{"formula": "I-Cu2WS4", "case": "free carriers (electrons)", "xc": "r2SCAN+SOC", "900 K Seebeck coefficient when doped to 1e+18 carriers per cubic centimeter [μV/K]": -778, "900 K Seebeck coefficient when doped to 1e+19 carriers per cubic centimeter [μV/K]": -582, "900 K Seebeck coefficient when doped to 1e+20 carriers per cubic centimeter [μV/K]": -386, "900 K Seebeck coefficient when doped to 1e+21 carriers per cubic centimeter [μV/K]": -202}
{"formula": "CaMg2Al2N4", "sg": "Cm", "case": "at 600 K", "xc": "r2SCAN", "size of cubic forces relative to harmonic forces in per cent for classical thermal motion": 20, "percentage contribution of four-phonon processes to the scattering of heat-carrying phonons": 13, "coherences' conductivity κ_C as a percentage of total lattice thermal conductivity": 9}
{"formula": "Tl3AsSe3", "sg": "R3m", "xc": "r2SCAN+rVV10", "formation enthalpy [eV per atom]": -0.37}
{"formula": "MnIn2Se2S2", "sg": "C2", "case": "at 300 K", "xc": "r2SCAN+rVV10", "frequency at which the normalised accumulated lattice thermal conductivity reaches 50% [cm⁻¹]": 33, "frequency at which the normalised accumulated lattice thermal conductivity reaches 90% [cm⁻¹]": 66}
{"formula": "orthorhombic CaLaCuSi3", "sg": "Fmmm", "xc": "r2SCAN", "T_c assuming an effective Coulomb repulsion μ* of 0.10 [K]": 1.0, "T_c assuming an effective Coulomb repulsion μ* of 0.16 [K]": 0.15}
{"formula": "NaScS2", "sg": "R-3m", "case": "holes", "xc": "r2SCAN+SOC", "300 K Seebeck coefficient when doped to 1e+18 carriers per cubic centimeter [μV/K]": 526, "300 K Seebeck coefficient when doped to 1e+19 carriers per cubic centimeter [μV/K]": 334, "300 K Seebeck coefficient when doped to 1e+20 carriers per cubic centimeter [μV/K]": 172, "300 K Seebeck coefficient when doped to 1e+21 carriers per cubic centimeter [μV/K]": 47}
{"formula": "hexagonal Sb2Te", "xc": "r2SCAN+SOC", "remark": "The undoped crystal's own electrons and holes change the coefficient by 10 μV/K or more up to 10¹⁹ per cm³ at 300 K, up to 10²⁰ at 600 K and up to 10²⁰ at 900 K, and the second set's often at heavier doping and lower temperature too. Those values, of which some even have their sign reversed, hang on the gap, and on giving electrons and holes the same relaxation time. r2SCAN usually makes a gap too narrow", "undoped electrical conductivity over relaxation time at 300 K [×10¹⁸ per Ω m s]": 3.5, "undoped electrical conductivity over relaxation time at 600 K [×10¹⁸ per Ω m s]": 12, "undoped electrical conductivity over relaxation time at 900 K [×10¹⁸ per Ω m s]": 22}
{"formula": "monoclinic Sr3NbV2O9", "sg": "P2", "xc": "r2SCAN+U", "remark": "has imaginary modes; without LO-TO splitting", "highest-frequency Γ mode without LO–TO splitting [cm⁻¹]": 818}